Simulation summary

Pb2ZrTiO6 (Pmm2)
functional: PET-OMat-S (machine-learned potential)
atomic volume: 14.3 Å³ per atom

rutile HfO₂, +3% biaxial strain in the (001) plane, other dimensions held
functional: DFT-LDA
computed E_g (direct): 3.646 eV
observed: unstrained HfO2 (phase not stated): smallest direct gap = 5.9 eV

SiI₃ (#12)
functional: DFT-LDA
remark: without LO-TO splitting
highest Γ-point phonon frequency: 499 cm^-1

Co₂Nb (#227), on the lattice of MoCo2
functional: GGA-PBEsol
average nearest-neighbor distance ⟨d_NN⟩: 2.443 Å
average of the 16 shortest interatomic distances from the Nb site: 2.739 Å

MoTe₂, 2D form, +4.8% uniaxial strain along a shortest lattice vector
functional: PBE0@PBE
computed bandgap energy: 2.21 eV

Ga5InN6 (P3m1)
functional: HSE06@PBE
computed bandgap energy: 1.95 eV

Sn (Pm-3m)
functional: GGA-PBE
density of electronic states g(E) within roughly 0.4 eV on either side of the Fermi level: 0.584 states/eV per atom

Sn₅Ge₆Si₃ (#160), -1% biaxial strain in the (0001) plane
functional: GGA-PBEsol
out-of-plane strain ε_⊥ for the (0001) orientation: 0.449 %

Na₂H₃CO₄F (#11), +2% biaxial strain in the (010) plane
functional: r²SCAN
length of lattice vector a: 5.119 Å
b-axis lattice constant: 6.135 Å
c-axis length: 7.247 Å
mass density: 2.195 g/cm3
average nearest-neighbor distance ⟨d_NN⟩: 1.365 Å
shortest Na nearest-neighbour distance: 2.340 Å

TiPbCSn (#156)
functional: r²SCAN
net magnetic moment μ: 0.31 μB/atom

hexagonal CdS
functional: r²SCAN
computed bandgap energy: 1.63 eV
observed: band gap = 2.45 eV (wurtzite, direct)

fcc Ir (Fm-3m)
functional: MACE-MPA-0 (machine-learned potential)
bulk modulus K: 447 GPa
observed: bulk modulus = 355 GPa (fcc, 300 K)

AlZrHf₂ (#25), -0.8% biaxial strain in the (010) plane
functional: r²SCAN
density of electronic states g(E) within roughly 0.2 eV on either side of the Fermi level: 0.803 states/eV per atom
average Fermi velocity: 2.781 10⁵ m/s

Al₈Pt₃Ti (#21), on the lattice of TiCu3Al8
functional: GGA-PBE
density of electronic states g(E) within roughly 0.4 eV on either side of the Fermi level: 0.475 states/eV per atom

MoVGe₄ (#26)
functional: DFT-LDA
ΔE_f: -0.20 eV atom⁻¹

TeI, sheet
functional: PBE+D3
electron affinity (EA): 4.32 eV